Computed values

At the PET-OMat-S (machine-learned potential) level, tetragonal Fe7Si (space group No. 139) (remark: without LO-TO splitting) shows a maximum zone-center phonon frequency (no LO-TO splitting) of 338 cm-1.

At the PET-OMat-S (machine-learned potential) level, tetragonal Ta8Rh (space group No. 139) (remark: without LO-TO splitting) shows a maximum zone-center phonon frequency (no LO-TO splitting) of 162 cm-1.